bixbyite diindium trioxide, Ru incorporated on the In sublattice, indium site with S<sub>6</sub> site symmetry, charge +2, 3 unpaired electrons, no scattering by free carriers
functional: HSE06 (partly with r2SCAN force constants) + T-matrix and Boltzmann transport
remark: the same calculation in r2SCAN missed its lab check on dopants that give free carriers; the defect's scattering is probably a little low; leaves out scattering by the defect's spin or reorientation; the change in the bonds probably reaches beyond the atoms calculated
defect density required to reduce the lattice thermal conductivity by 10% at room temperature: 1.4e+20 cm⁻³

4H-SiC (P63mc), Al on C's site, 4H polytype, hexagonal (h) C site, charge +4, 1 unpaired electron, Al relaxed off the site, like an interstitial beside a vacancy, no free-carrier scattering, averaged over directions
functional: r2SCAN + T-matrix and Boltzmann transport
remark: this method missed its lab check on dopants that give free carriers; the defect's scattering is probably a little low; leaves out scattering by the defect's spin or reorientation; rough, as its electronic state depends on the k-points
defect density required to reduce the lattice thermal conductivity by 10% at room temperature: 1.5e+18 cm⁻³
defect density required to reduce the lattice thermal conductivity by 50% at room temperature: 2.6e+19 cm⁻³

tetragonal rutile tin(IV) oxide, interstitial Fe, defects with charge +2 and 4 unpaired electrons, no phonon scattering by free carriers, mean over crystal directions
functional: r2SCAN + T-matrix and Boltzmann transport
remark: this method missed its lab check on dopants that give free carriers; the defect's scattering is probably a little low; leaves out scattering by the defect's spin or reorientation
defect density required to reduce the lattice thermal conductivity by 10% at room temperature: 1.6e+19 cm⁻³
defect density required to reduce the lattice thermal conductivity by 50% at room temperature: 2.4e+20 cm⁻³

β-trisilicon tetranitride, As incorporated on the N sublattice, Wyckoff 6h (N), charge -2, As off-centre, without free-carrier scattering, averaged over crystal directions
functional: PBEsol (partly with r2SCAN force constants) + T-matrix and Boltzmann transport
remark: the same calculation in r2SCAN missed its lab check on dopants that give free carriers; the defect's scattering is probably a little low; may not be converged in the phonon mesh; this method makes the pure crystal's conductivity far too high; a defect's relative effect may be much too large
defect density required to reduce the lattice thermal conductivity by 10% at room temperature: 2.5e+18 cm⁻³
defect density required to reduce the lattice thermal conductivity by 50% at room temperature: 3.4e+19 cm⁻³